compound; space group; functional; result
monoclinic LiO7P2Ti; P2_1; r2SCAN+U; "first-neighbor distance r(P–O) 1.51 Å; first-neighbor distance r(Li–O) 1.95 Å; first-neighbor distance r(Ti–O) 1.96 Å"
monoclinic InSe4Ta; C2/m; r2SCAN+rVV10; "absolute value of eQV_zz/h at the tantalum nucleus 635 MHz; highest-frequency Ta NQR line 125 MHz"